Computed values

## amorphous multicomponent oxide with In, Ga and Zn cations in a mole ratio of 2:1:2, H atom (of a hydroxyl; nearest O at 0.993 and 1.68 Å; its O has Zn at 2.06 Å (which has 4 O), In at 2.17 Å (6 O), In at 2.36 Å (4 O)) at interstitial H (charge -1; as a hydroxyl; nearest metals In at 2.6 Å, Zn at 2.6 Å, Zn at 2.6 Å, In at 2.7 Å and In at 2.8 Å)
LAK on r²SCAN geometries results
remark: such values missed their lab check, which had only other elements; a learned potential made the glass; it may ionize in a larger cell; metals trap two of the electrons, and in HSE06 such forms are almost never as stable as charge +1
C_Q (e²qQ/h) of ²H: 0.207 MHz
quadrupolar asymmetry: 0.02

## InGaZnO4 (amorphous), H atom (neighbours In at 1.71 Å (which has 5 O); nearest O at 2.49 and 2.53 Å) at an O vacancy holding one H (charge -1; as H on metal; the missing O was bonded to 1 In and 2 Ga; nearest metals Ga at 1.7 Å, Ga at 1.8 Å, In at 2.4 Å, Zn at 2.8 Å and Zn at 3.2 Å)
DFT-r2SCAN results
remark: such values missed their lab check, which had only other elements; a learned potential made the glass; metals trap two of the electrons, and in HSE06 such forms are almost never as stable as charge +1
C_Q (e²qQ/h) of ²H: 0.062 MHz
quadrupolar asymmetry: 0.13

## amorphous In-Ga-Zn oxide (In:Ga:Zn = 3:2:1), H atom (neighbours In at 1.83 Å (which has 5 O), In at 1.90 Å (5 O); nearest O at 2.40 and 2.44 Å) at interstitial H (charge -1; as H on metal; nearest metals In at 1.8 Å, In at 1.9 Å, Zn at 3.0 Å, In at 3.2 Å and Ga at 3.2 Å)
HSE06 on r²SCAN geometries results
remark: such values missed their lab check, which had only other elements; a learned potential made the glass; usually not the lowest form at this charge; includes a lasting rearrangement of the glass
C_Q (e²qQ/h) of ²H: 0.085 MHz
quadrupolar asymmetry: 0.03

## amorphous multicomponent oxide with In, Ga and Zn cations in a mole ratio of 2:1:3, H atom (of a hydroxyl; nearest O at 1.006 and 1.62 Å; its O has Zn at 2.12 Å (which has 4 O), In at 2.24 Å (6 O), In at 2.26 Å (5 O)) at interstitial H (charge -1; as a hydroxyl; nearest metals Zn at 2.6 Å, Zn at 2.6 Å, In at 2.6 Å, In at 2.8 Å and In at 2.8 Å)
DFT-r2SCAN results
remark: such values missed their lab check, which had only other elements; a learned potential made the glass; it may ionize in a larger cell; metals trap two of the electrons, and in HSE06 such forms are almost never as stable as charge +1; includes a lasting rearrangement of the glass
C_Q (e²qQ/h) of ²H: 0.179 MHz
quadrupolar asymmetry: 0.05